Computed values

r2SCAN meta-GGA gives ZrRh2Pt (P4/mmm) an elastic tensor component C11 of 370 GPa, an elastic tensor component C12 of 171 GPa, an elastic tensor component C13 of 172 GPa, an elastic tensor component C33 of 360 GPa, an elastic tensor component C44 of 155 GPa and an elastic tensor component C66 of 155 GPa. r2SCAN+rVV10 predicts that Y6Ge2AsTe3 (No. 12) has an elastic tensor component C11 of 155 GPa, an elastic tensor component C12 of 23.0 GPa, an elastic tensor component C13 of 29.2 GPa, an elastic tensor component C22 of 131 GPa, an elastic tensor component C23 of 58.1 GPa and an elastic tensor component C33 of 122 GPa. r2SCAN meta-GGA predicts that yttrium titanium germanide (YTiGe3) (No. 194) has an elastic tensor component C11 of 190 GPa, an elastic tensor component C12 of 76.9 GPa, an elastic tensor component C13 of 55.3 GPa, an elastic tensor component C33 of 164 GPa and an elastic tensor component C44 of 53.1 GPa. r2SCAN meta-GGA predicts that Mg3In12Sn (P4/mmm) has an elastic tensor component C11 of 53.5 GPa, an elastic tensor component C12 of 39.1 GPa, an elastic tensor component C13 of 42.1 GPa, an elastic tensor component C33 of 49.1 GPa, an elastic tensor component C44 of 6.5 GPa and an elastic tensor component C66 of 10.3 GPa. r2SCAN meta-GGA predicts that intermetallic MgZr2In5 (No. 55) has an elastic tensor component C44 of 43.1 GPa, an elastic tensor component C55 of 42.0 GPa and an elastic tensor component C66 of 36.5 GPa. r2SCAN meta-GGA gives ordered PtGa0.75Al0.25 (No. 146) an elastic tensor component C11 of 288 GPa, an elastic tensor component C12 of 153 GPa, an elastic tensor component C13 of 153 GPa, an elastic tensor component C33 of 283 GPa, an elastic tensor component C44 of 67.8 GPa and an elastic tensor component C14 of 0.8 GPa. r2SCAN meta-GGA gives intermetallic Ti3Ga3Al2 (No. 47) an elastic tensor component C44 of 94.8 GPa, an elastic tensor component C55 of 84.3 GPa and an elastic tensor component C66 of 98.7 GPa. r2SCAN+rVV10 gives Ba6TeSe2S3 (No. 12) an elastic tensor component C44 of 39.4 GPa, an elastic tensor component C55 of 19.9 GPa, an elastic tensor component C66 of 17.7 GPa, an elastic tensor component C15 of 10.0 GPa, an elastic tensor component C25 of -5.3 GPa and an elastic tensor component C35 of -4.7 GPa. r2SCAN meta-GGA gives Mn4Ga2CN (No. 164) an elastic tensor component C11 of 236 GPa, an elastic tensor component C12 of 60.8 GPa, an elastic tensor component C13 of 64.8 GPa, an elastic tensor component C33 of 248 GPa, an elastic tensor component C44 of 95.9 GPa and an elastic tensor component C14 of -8.2 GPa. r2SCAN meta-GGA gives Dy2CuGe4O12 (P-1) an elastic tensor component C24 of -19.6 GPa, an elastic tensor component C25 of -9.5 GPa, an elastic tensor component C26 of -2.5 GPa, an elastic tensor component C34 of -25.2 GPa, an elastic tensor component C35 of -9.9 GPa and an elastic tensor component C36 of -38.7 GPa. r2SCAN meta-GGA predicts that SrIrPdGaSn (P4/nmm) has an elastic tensor component C11 of 152 GPa, an elastic tensor component C12 of 59.6 GPa, an elastic tensor component C13 of 76.8 GPa, an elastic tensor component C33 of 129 GPa, an elastic tensor component C44 of 34.5 GPa and an elastic tensor component C66 of 43.5 GPa. r2SCAN meta-GGA predicts that intermetallic LaCu5Al7 (No. 44) has an elastic tensor component C11 of 202 GPa, an elastic tensor component C12 of 66.9 GPa, an elastic tensor component C13 of 55.2 GPa, an elastic tensor component C22 of 226 GPa, an elastic tensor component C23 of 47.6 GPa and an elastic tensor component C33 of 245 GPa. r2SCAN meta-GGA gives Al8O5(BO4)(BO3)3 (No. 12) an elastic tensor component C11 of 224 GPa, an elastic tensor component C12 of 89.1 GPa, an elastic tensor component C13 of 110 GPa, an elastic tensor component C22 of 390 GPa, an elastic tensor component C23 of 100 GPa and an elastic tensor component C33 of 242 GPa. r2SCAN meta-GGA predicts that intermetallic MgPtCu2 (No. 123) has an elastic tensor component C11 of 206 GPa, an elastic tensor component C12 of 112 GPa, an elastic tensor component C13 of 120 GPa, an elastic tensor component C33 of 207 GPa, an elastic tensor component C44 of 98.1 GPa and an elastic tensor component C66 of 81.2 GPa. r2SCAN+U predicts that SrCo2SbF8 (No. 2) has an elastic tensor component C24 of -11.0 GPa, an elastic tensor component C25 of -2.8 GPa, an elastic tensor component C26 of -6.8 GPa, an elastic tensor component C34 of -15.2 GPa, an elastic tensor component C35 of -5.2 GPa and an elastic tensor component C36 of -9.1 GPa. r2SCAN+rVV10 predicts that α-vanadium(V) oxide (No. 59) has an elastic tensor component C44 of 42.4 GPa, an elastic tensor component C55 of 35.3 GPa and an elastic tensor component C66 of 45.3 GPa. r2SCAN meta-GGA predicts that Na5P3O10 (STPP) (No. 15) has an elastic tensor component C46 of 1.6 GPa. r2SCAN meta-GGA predicts that scandium hafnium titanium nitride (Sc3Hf4TiN8) (No. 166) has an elastic tensor component C11 of 498 GPa, an elastic tensor component C12 of 122 GPa, an elastic tensor component C13 of 131 GPa, an elastic tensor component C33 of 477 GPa, an elastic tensor component C44 of 192 GPa and an elastic tensor component C14 of -12.1 GPa. r2SCAN+rVV10 predicts that BaSrGeS4 (No. 11) has an elastic tensor component C44 of 20.6 GPa, an elastic tensor component C55 of 28.1 GPa, an elastic tensor component C66 of 7.6 GPa, an elastic tensor component C15 of -17.5 GPa, an elastic tensor component C25 of 1.5 GPa and an elastic tensor component C35 of 7.0 GPa. r2SCAN+rVV10 gives PdRhSe4 (P2/m) an elastic tensor component C11 of 74.8 GPa, an elastic tensor component C12 of 40.3 GPa, an elastic tensor component C13 of 40.1 GPa, an elastic tensor component C22 of 151 GPa, an elastic tensor component C23 of 57.1 GPa and an elastic tensor component C33 of 161 GPa. r2SCAN meta-GGA predicts that tungsten molybdenum nickel phosphide (WMoNiP3) (No. 12) has an elastic tensor component C11 of 390 GPa, an elastic tensor component C12 of 133 GPa, an elastic tensor component C13 of 128 GPa, an elastic tensor component C22 of 275 GPa, an elastic tensor component C23 of 157 GPa and an elastic tensor component C33 of 390 GPa. r2SCAN+rVV10 gives Zn(BF4)2 (zinc tetrafluoroborate) (No. 15) an elastic tensor component C46 of 0.2 GPa. r2SCAN meta-GGA predicts that Ag2TeSeS2 (Cc) has an elastic tensor component C11 of 53.3 GPa, an elastic tensor component C12 of 26.1 GPa, an elastic tensor component C13 of 15.3 GPa, an elastic tensor component C22 of 65.8 GPa, an elastic tensor component C23 of 22.5 GPa and an elastic tensor component C33 of 37.5 GPa. r2SCAN meta-GGA predicts that strontium copper phosphide (Sr2Cu3P4) (No. 72) has an elastic tensor component C44 of 48.0 GPa, an elastic tensor component C55 of 59.2 GPa and an elastic tensor component C66 of 51.1 GPa. r2SCAN meta-GGA predicts that intermetallic AuSn (No. 11) has an elastic tensor component C46 of -5.9 GPa. r2SCAN meta-GGA gives Pd5Te (C2/m) an elastic tensor component C46 of 15.0 GPa. r2SCAN meta-GGA predicts that niobium telluride (Nb5Te) (No. 65) (remark: elastically unstable) has an elastic tensor component C11 of 252 GPa, an elastic tensor component C12 of 132 GPa, an elastic tensor component C13 of 112 GPa, an elastic tensor component C22 of 263 GPa, an elastic tensor component C23 of 136 GPa and an elastic tensor component C33 of 258 GPa. r2SCAN+U gives NiCo3(PO4)4 (No. 6) an elastic tensor component C44 of 58.8 GPa, an elastic tensor component C55 of 56.9 GPa, an elastic tensor component C66 of 46.6 GPa, an elastic tensor component C15 of 1.2 GPa, an elastic tensor component C25 of -3.6 GPa and an elastic tensor component C35 of -3.6 GPa. r2SCAN meta-GGA gives tetrabasic lead sulfate (4BS) an elastic tensor component C46 of 2.7 GPa. r2SCAN meta-GGA predicts that Y2CoIrGa (Imm2) has an elastic tensor component C11 of 167 GPa, an elastic tensor component C12 of 84.1 GPa, an elastic tensor component C13 of 90.2 GPa, an elastic tensor component C22 of 162 GPa, an elastic tensor component C23 of 65.7 GPa and an elastic tensor component C33 of 185 GPa. r2SCAN meta-GGA gives calcium platinum aluminum germanide (Ca2Pt4AlGe3) (No. 115) (remark: elastically unstable) an elastic tensor component C11 of 148 GPa, an elastic tensor component C12 of 74.3 GPa, an elastic tensor component C13 of 116 GPa, an elastic tensor component C33 of 190 GPa, an elastic tensor component C44 of 45.7 GPa and an elastic tensor component C66 of -11.5 GPa. r2SCAN meta-GGA gives HfVCAs (No. 186) an elastic tensor component C11 of 324 GPa, an elastic tensor component C12 of 102 GPa, an elastic tensor component C13 of 131 GPa, an elastic tensor component C33 of 352 GPa and an elastic tensor component C44 of 168 GPa.